Computed values

According to LDA, Si2Ge3C (space group Imm2) (+2.25% shear strain between [010] and [100]) has a lowest q = 0 optical phonon frequency ν_opt (minus sign if imaginary) of 98.37 cm-1.
At the SevenNet-l3i5 (machine-learned potential) level, CoAu5 (space group Cmmm) (remark: not the ground state; doubtful: it relaxed to a cell whose proportions differ from the given one's by over 8%; without LO-TO splitting) shows a top zone-centre optical mode of 147 cm-1.
At the MS-PBEl level, Mo₂Ti (space group Cmcm) shows a density of states within about 0.2 eV of the Fermi energy of 0.853 states/eV per atom.
At the r2SCAN+SOC level, LaCa (space group P3̄m1) shows a V/N of 40.8 Å³/atom.
According to PBEsol, AlLuGa₂S₆ (space group R3) has a C13 of 54.81 GPa, a C33 of 128.0 GPa, a C44 of 26.15 GPa, a Poisson's ratio from the Hill-averaged bulk and shear moduli of 0.348, a longitudinal acoustic velocity (polycrystalline average) of 5.200 km s⁻¹ and a polycrystalline transverse sound velocity of 2.511 km s⁻¹.
At the SCAN+rVV10 level, Mg2SiSn (space group I4/mmm) shows a formation energy from the elements of 0.02 eV per atom.
According to PET-MAD-S 1.6 (machine-learned potential), NbCuAuAgTe₄ (space group P222) has a Voigt–Reuss–Hill shear modulus of 14.52 GPa, a Hill-averaged Young's modulus of 36.93 GPa, a Poisson's ratio from the Hill-averaged bulk and shear moduli of 0.271, a longitudinal acoustic velocity (polycrystalline average) of 2.625 km s⁻¹, a polycrystalline transverse sound velocity of 1.470 km s⁻¹ and a Debye characteristic temperature from elastic data of 156.8 K.
At the PBEsol level, Pt₃Rh₂La (space group Cmmm) shows a longitudinal acoustic velocity (polycrystalline average) of 4.693 km s⁻¹, a polycrystalline transverse sound velocity of 2.476 km s⁻¹ and a Debye characteristic temperature from elastic data of 316.1 K.